Simulation summary

DFT (LDA) gives Y4Si3GeO14 (P2_1) a directional harmonic mean hole mass ⟨1/mh*⟩⁻¹ of 2.953 m0.
r2SCAN+D3(BJ) predicts that Zr2Pt4S6AsSe5 (P3m1) (middle pair) (remark: doubtful: the result may have an error that comes from the set-up or the analysis) has an energy change ΔE on forming the pair from isolated defects of -0.087 eV.
DFT-PBEsol gives the point defect V_La^{0} (next to 5 Ga and 2 Rh) in La4RhGa3 (Pmm2) (32-site supercell, all Δμ = 0 relative to the elemental phases) a defect formation enthalpy ΔHf of 2.64 eV.
HSE12s gives CrRh2 (Cmcm) a calculated E_gap of 0.00 eV.